First-principles data

| Compound | Case | Functional | Remark | Result |
|---|---|---|---|---|
| InAlP₂ in space group P-4m2 doped to 3.4×10²⁰ cm⁻³ with C on the P sublattice (1.56% of sites) | periodically doped ordered alloy, neutral impurities, r2SCAN cell parameters from before doping, excluding SOC | r2SCAN | not checked against measurements | Fermi level below the valence band edge 0.147 eV; Fermi level below the conduction band edge 2.058 eV |
| SiGe (space group F-43m) doped with Zn to 1.5×10²¹ cm⁻³ (6.25% substitution of Ge) | periodically doped ordered alloy, neutral impurities, r2SCAN cell parameters from before doping, excluding SOC | HSE06 on r2SCAN geometries | not checked against measurements | Fermi level below the valence band edge (undoped host with as many holes in jellium) 0.686 eV |
| Be_B-doped cubic BN (F-43m) at 6.25% B-site occupancy (5.3×10^21 cm^-3) | neutral dopants on a regular lattice, r2SCAN cell of the dopant-free crystal, SOC off | LAK on r2SCAN geometries | not checked against measurements; the Fermi level is uncertain | Fermi level below the valence band edge 0.447 eV; Fermi level below the conduction band edge 5.971 eV |
| AlP (space group F-43m) doped with Mg to 1.5×10²¹ cm⁻³ (6.25% substitution of Al) | neutral dopants on a regular lattice, r2SCAN cell of the dopant-free crystal, SOC off | TASK on r2SCAN geometries | not checked against measurements | Fermi level below the valence band edge 0.165 eV; Fermi level below the conduction band edge 2.629 eV |
| 2H-WS₂ (P63/mmc) substitutionally doped with antimony to 3.7×10²⁰ cm⁻³ (1% of the sulfur sites) | layered bulk, neutral dopants in a periodic supercell, undoped r2SCAN+rVV10 lattice parameters, without SOC | LAK on r2SCAN+rVV10 geometries | not checked against measurements | Fermi level below the valence band edge (undoped host with as many holes in rigid bands) 0.277 eV; density of states at the Fermi level (undoped host with as many holes in rigid bands) 2.1e+21 per eV per cm³ |
| crystalline GaAlAs₂ (P-4m2) with 3.4×10²⁰ cm⁻³ of Cd impurities at 3.12% Ga-site occupancy | periodically doped ordered alloy, neutral impurities, r2SCAN cell parameters from before doping, excluding SOC | LAK on r2SCAN geometries | not checked against measurements | Fermi level below the valence band edge (undoped host with as many holes in jellium) 0.120 eV |
| GaSb (F-43m) with Zn on 3.12% of the Ga sites (5.5×10²⁰ cm⁻³) | periodic array of neutral dopants, at the undoped r2SCAN+rVV10 lattice, no spin-orbit coupling | TASK on r2SCAN geometries | not checked against measurements | Fermi level below the valence band edge 0.266 eV; Fermi level below the conduction band edge 1.161 eV |
| F-43m AlSb host with germanium incorporated at 3.12% of the antimony lattice positions (5.4×10²⁰ cm⁻³) | regular array of uncharged dopant atoms, r2SCAN+rVV10-optimized cell of the undoped host, spin-orbit effects omitted | HSE06 on r2SCAN geometries | not checked against measurements | Fermi level below the valence band edge (undoped host with as many holes in rigid bands) 0.177 eV; density of states at the Fermi level (undoped host with as many holes in rigid bands) 4.6e+21 per eV per cm³ |